a free-standing (010) film of 6 cation layers cut from polar orthorhombic (Pca21) HfO2, polar axis c, bare
functional: r2SCAN+rVV10
remark: not checked against measurements; the k-mesh can miss a band edge
χ (bulk CBM, two-surface average): 2.84 eV

a free-standing (001) film of 6 cation layers cut from tetragonal (P42/nmc) ZrO2, indexed on a 3.6 × 3.6 × 5.2 Å cell, with 2 × (O added as a peroxide) on each face per 26 Å² cell
functional: HSE06 on r2SCAN+rVV10 geometries
remark: not checked against measurements; the k-mesh can miss a band edge
χ (bulk CBM, two-surface average): 3.42 eV

freestanding Hf0.5Zr0.5O2 membrane with (100) faces and 6 cation layers, derived from the polar oIII polymorph (Pca2_1), polar axis c, Hf and Zr in alternate planes, with 1 NH3 taken up on each face per 26 Å² cell
functional: r2SCAN+rVV10
remark: not checked against measurements; sensitive to the arrangement of H; the k-mesh can miss a band edge
χ (bulk CBM, P⁺ surface): 2.10 eV
electron affinity χ of the negatively poled surface, referenced to the bulk conduction band minimum: 2.33 eV

a free-standing (101) film of 6 cation layers cut from rutile (P42/mnm) TiO2, 2×1 cell, with 5 HF taken up on each face per 50 Å² cell
functional: one-shot HSE06 on r2SCAN+rVV10 orbitals and geometries
remark: not checked against measurements; some molecules are loosely bound and turn easily; sensitive to the arrangement of H; one-shot gaps come out too wide in this compound; the k-mesh can miss a band edge
χ (bulk CBM, two-surface average): 4.49 eV